Calculated properties

* O interstitial near the interface of SiO2 and Si0.75Ge0.25(001) strained to Si, depth 1.9 Å in amorphous SiO2 measured from interface 1, bonds to 1 Ge and 2 Si in the +1 charge state and to 2 Si in the -2 state: DFT-HSE06 (remark: one site in one model; one charge is only metastable; not converged with the cell's size; this method missed its lab check) trap energy ET − Ev in Si0.75Ge0.25 band-edge reference, vertical transition -2 → -1 0.96 eV, E_relax after vertical transition (-2 → -1) 0.30 eV, ΔQ between the relaxed geometries of charge states -1 and -2 3.8 amu^½ Å
* β-Si3N4(0001) with NH2 at 6.0 × 10¹⁴ cm⁻² and NH at 6.0 × 10¹⁴ cm⁻², reaction N-SiH3* + N2H4 → N-SiH2(NHNH2)* + H2 (co-reactant's ligand exchange; following N-H* + SiH3(NiPr2) → N-SiH3* + HNiPr2; the grafted Si is bonded to one NH of the surface), A_cell = 1.50 nm²: rev-vdW-DF2//r2SCAN+rVV10 (remark: not checked against measurements) pre-reaction adsorption energy (negative = energetically favorable) -0.41 eV, E_rxn (non-interacting reactants to non-interacting products) -0.44 eV, reaction energy from separated reactants to separated products at the most favorable site found -0.63 eV, reaction energy from isolated reactants to adsorbed products (before desorption) -0.51 eV, energy required to desorb the gaseous product 0.07 eV
* amorphous Hf2Si2O5N2, reaction Hf-O + H2 → Hf-H + H-O of one molecule with one Hf-O bond, at one 1.96 Å bond picked for a low transition state, with the attacked Hf bonded to 4 O and 2 N, and the leaving O to 1 Si and 1 Hf at an angle of 131° to the bond, with the molecule beside it, before it reacts: r2SCAN+rVV10 (remark: a learned potential made the glass) Bader atomic charge Q of the attacked hafnium centre 2.53 e, QTAIM charge of the leaving O atom -1.45 e, Bader charge on the attacking H atom of the molecule -0.03 e, atoms-in-molecules (AIM) net charge of the transferred hydrogen 0.02 e
* Ti at the coincidence interface of Ir(111) with Al-terminated α-Al2O3(0001), substituting on the most open Ir site, one solute atom per 0.77 nm², matched at 3:1 surface cells, rotated by 30°, Al2O3 strained by -1.1% and -1.1%: DFT-r2SCAN (remark: not checked against measurements; an idealized interface, with no sites tried inside the Al2O3; the cell's two interfaces act on each other across the thin layer) ΔE_seg (bulk Ir substitutional reference, negative = exothermic segregation) 0.14 eV
* Si0.5Ge0.5(100)-(2×1), with one Cl on each dimer atom, N atom (in N2, which has no bond to the surface; bonded to N; one of 2 alike) of reacted N2O (split into N2 (with no bond to the surface) and O (on Si)), coverage 0.82 per nm²: PBEsol ΔSCF on r2SCAN+rVV10 geometries (remark: not checked against measurements; one random arrangement of the alloy; other products may be lower; less sure, as electrons probably drifted into a level that the hole pulls down; a charge-transfer final state, so the main line may lie higher) N 1s binding energy minus that of N bonded to N in gaseous N2O -1.67 eV
* TS geometry for migration of atomic hydrogen into the TaSi2(10-12) surface terminated by Si, 9.8 H/nm² (10/cell), weakest-bound adatom, surface ↔ subsurface (≤ 2.15 Å deep), most stable site of each, rest on the surface: rev-vdW-DF2 H local-mode frequency, lower of two normal to the migration path, host frozen 940 1/cm, higher frequency of the two H modes orthogonal to the reaction coordinate in a rigid host 1649 1/cm
* inward diffusion of N at the Al/Ru-terminated RuAl(110) surface, the most weakly bound atom of an adsorbed layer of 5.3 N atoms/nm² (4 per cell), with the others left on the surface, from its most stable site on the surface to that up to 2.15 Å deep: RPBE on rescaled rev-vdW-DF2 geometries (remark: not checked against measurements) energy barrier for the entire pathway, neglecting zero-point vibrational energy 1.41 eV
* gas-phase reaction AlMeF2 → AlF2 + Me: a collision-limit estimate on CCSD(T)//PBE0-D3(BJ) (remark: not checked against measurements) log10 of an upper bound on the high-pressure rate constant in s⁻¹ at 200 °C -21.4, log10 of an upper bound on the high-pressure rate constant in s⁻¹ at 300 °C -14.6, log10 of an upper bound on the high-pressure rate constant in s⁻¹ at 400 °C -9.8
* gas-phase dissociation SeH(OSiMe3) → SeH + OSiMe3: ωB97M-V//ωB97X-D3(BJ) (remark: not checked against measurements) energy required to break the bond at T = 0 K 2.64 eV
* substitutional Ru on the Hf site in amorphous Hf41Si11N48, mean of the per-site values: PBEsol on r2SCAN geometries (remark: not checked against measurements; a learned potential made the glass; some hops don't start from their lowest state; sites were chosen for an easy hop of the host's atom) binding energy with an adjacent hafnium vacancy, positive when binding is favorable -0.58 eV
* Ga vacancy near the Al2O3/In0.5Ga0.5As(001) (As-terminated) interface, 5.4 Å into the In0.5Ga0.5As from interface 1, the upper As-terminated (001) face of In0.5Ga0.5As against Al2O3, at a site bonded to 4 As, Fermi level at the VBM of In0.5Ga0.5As, against α-Ga: DFT-r2SCAN (remark: one site in one model; not converged with the cell's size; not checked against measurements) formation energy (q = -1) 3.21 eV
* bixbyite In2O3 (space group Ia-3), Mo on In's site, charge +1, spin 1, on the In site with 6 O at a mean 2.19 Å, about C2 symmetry, nucleus: In with 6 O at 2.11 to 2.24 Å, 3.85 Å from the atom with the most spin, mean of 2 alike: r2SCAN on HSE06 geometries ¹¹⁵In nuclear quadrupole coupling constant -134 MHz, net spin within the atom's Voronoi cell 0.001 electrons
* monoclinic ZrO2 (space group P21/c), Hg atom occupying a Zr lattice site, charge -1, spin 1/2, about C1 symmetry, nucleus: O with 2 Zr at 2.01 to 2.10 Å and 1 Hg at 2.12 Å, 2.69 Å from the atom with the most spin: r2SCAN on HSE06 geometries (remark: this charge is never the stable one) eQV_zz/h at the ¹⁷O nucleus -5.31 MHz, net spin within the atom's Voronoi cell 0.190 electrons
* solid Cr(C10H9)2 (C10H9 has SMILES Cc1cc2cccc[c-]2c1), molecular crystal, space group P21/c, 2 formula units per primitive cell: rev-vdW-DF2 (remark: this method missed its lab check on differences between like compounds) zero-point energy contribution to the sublimation enthalpy -3.4 kJ/mol
* an N vacancy near the interface of HfO2 on GaN(0001), 1.5 Å into the GaN from interface 1, the Ga face, (0001), of GaN against HfO2, at a site bonded to 4 Ga: DFT-r2SCAN (remark: one site in one model; the defect moves or rebonds away from this site; includes a wider rearrangement of the stack; not converged with the cell's size; the same calculation in HSE06 missed its lab check) energy of the +3/+1 transition level relative to the valence-band edge of GaN 1.07 eV
* third transition state in the aqueous cleavage of the Ge-O bond of Ge(OH)3-OSiH3 (a cluster model of SiGe's oxide) by HF, 6 further explicit waters, etchant at 1 mol/L, associative path; at this point: Ge-O breaks: ωB97M-V/SMD//B3LYP-D4 WBI of the Ge–O bond to the leaving group 0.14, q_IAO(central Ge) 1.79 e, IAO atomic charge on the departing O atom -0.88 e